1. GaSb3Se6 [Cmc21]: HSE theoretical bandgap 1.46 eV
2. Ir2Sr3Ge4 [C2/m]: r²SCAN average Bader volume of Sr 19.5 Å3, average Bader volume of Ir 30.9 Å3, average Bader volume of Ge 25.0 Å3
3. LaZr2Cu [P4mm]: r²SCAN CIE L* 82, a* (CIELAB colour) 2, CIE b* 3, colour coordinate C* (CIELAB) 4
4. Pt3FeV2 [Cmmm]: r²SCAN V 3d contribution to N(E_F) in states per eV per V atom 1.00, Fe 3d contribution to N(E_F) in states per eV per Fe atom 0.35, Pt 5d contribution to N(E_F) in states per eV per Pt atom 0.24
5. Pd4RhLa2Sb3 [P-4m2]: r²SCAN reflectance (λ = 450 nm) 40 %, reflectance (λ = 550 nm) 45 %, reflectance (λ = 633 nm) 47 %, reflectance (λ = 650 nm) 49 %
6. tetragonal AlPt3 [P4/mbm]: r²SCAN plasma frequency ω_p 3.82 eV, rms Fermi velocity ⟨v_F²⟩^(1/2) 3.94 ×10⁵ m/s, resistivity–mean free path product (ρλ) 14.4 ×10⁻¹⁶ Ω m², minimum plasma frequency 3.32 eV, ω_p,max 4.04 eV, product of resistivity and electron mean free path along the most favourable axis 12.9 ×10⁻¹⁶ Ω m²
7. Au5PdMg2 [Pbam]: r²SCAN mean atomic volume 16.8 Å³ per atom
8. InScFr2F6 [Fm-3m]: HSE theoretical minimum direct energy gap 5.29 eV, theoretical band gap with SOC 5.00 eV, theoretical smallest direct gap including spin–orbit coupling (SOC) 5.26 eV